r²SCAN+rVV10 gives the (11-20) surface of ZnBeTe2 [R3m] a specific surface energy of 0.45 J m-2.
r²SCAN predicts that TiVB2 [P21/m] has a magnetization M of 0.00 μ_B/atom.